{"formula": "orthorhombic GaLaO3", "case": "Ca_La, on 1 of 8 sublattice sites", "xc": "r²SCAN", "lattice constant a [Å]": 5.477, "unit cell dimension b [Å]": 7.768, "unit-cell edge length c [Å]": 5.522, "mean dopant-site bond length (CN = 8) [Å]": 2.592, "relative change in volume per atom [%]": -0.651}
{"formula": "Ta3Mo2Cr3N4", "sg": "P4mm", "case": "neutral Mo-on-Cr antisite (14-fold site), 48-atom cell", "xc": "GGA-PBEsol", "DOS near EF (about ±0.4 eV) [states/eV per atom]": 0.372, "electron spin polarization in an energy window around EF [%]": 10.42, "cell spin magnetic moment [μB]": 6.864, "maximum local spin moment [μB]": 1.776}
{"formula": "CsY2TlSe4", "sg": "P-6m2", "xc": "HSE", "calculated band-gap energy [eV]": 2.3}
{"formula": "CaOCl", "sg": "C2/m", "case": "sheet, 2 layers", "xc": "HISS", "EA [eV]": 2.9}